LaSb2O4I (#123) by r²SCANh -> calculated minimum direct band gap 1.869 eV